Crystal  Symmetry  Case  Method  Remark  Result
Y4ScCu5  P4/mmm  (110) surface, 4.8 Å film  r2SCAN meta-GGA  doubtful  electronic DOS in a window of about ±0.2 eV centered on the Fermi energy 0.899 states/eV per atom
(0001) rhombohedral ZrTi6Ge4 surface  R-3m  21.1 Å film  WC  -  electronic DOS in a window of about ±0.2 eV centered on the Fermi energy 1.087 states/eV per atom
(001) orthorhombic Ni5SnAs2 surface  Immm  11.1 Å film  WC  -  electronic DOS in a window of about ±0.2 eV centered on the Fermi energy 0.681 states/eV per atom
Sr4RhAg  -  (010)-oriented film, about 14 Å thick (on the ordered crystal's own axes)  HSE06 hybrid DFT  -  electronic DOS in a window of about ±0.2 eV centered on the Fermi energy 0.558 states/eV per atom
(100) tetragonal Mg4PtCu surface  I422  6.4 Å film  HSE06 hybrid DFT  doubtful  electronic DOS in a window of about ±0.2 eV centered on the Fermi energy 0.326 states/eV per atom
(10-10) hexagonal Mg6La2Ge3 surface  P-62m  7.1 Å film  DFT (PBEsol)  doubtful  electronic DOS in a window of about ±0.2 eV centered on the Fermi energy 0.376 states/eV per atom
monoclinic Mg3Au2Zn4  C2/m  -  r2SCAN meta-GGA  -  electronic DOS in a window of about ±0.2 eV centered on the Fermi energy 0.311 states/eV per atom
tetragonal Sr2MgRhO6  I4/m  -  r2SCAN meta-GGA  not the ground state  electronic DOS in a window of about ±0.2 eV centered on the Fermi energy 0.139 states/eV per atom; spin polarisation near the Fermi level -61.96 %; highest spin moment of any atom 1.345 Bohr magnetons
(11-20) trigonal Nb4V2Mo3 surface  P-3m1  4.5 Å film  r2SCAN+SOC  -  electronic DOS in a window of about ±0.2 eV centered on the Fermi energy 1.480 states/eV per atom
ScAu2Al  Fm-3m  (110) surface, 11.5 Å film  DFT-LDA  -  electronic DOS in a window of about ±0.2 eV centered on the Fermi energy 0.515 states/eV per atom
(110) tetragonal Sc5IrIn4 surface  P4/mmm  4.5 Å film  r2SCAN meta-GGA  doubtful  electronic DOS in a window of about ±0.2 eV centered on the Fermi energy 0.560 states/eV per atom
Fe4Co3  R-3m  (10-11) surface, 10.1 Å film  BEEF-vdW  -  electronic DOS in a window of about ±0.2 eV centered on the Fermi energy 0.719 states/eV per atom; spin polarisation near the Fermi level -57.37 %; highest spin moment of any atom 2.947 Bohr magnetons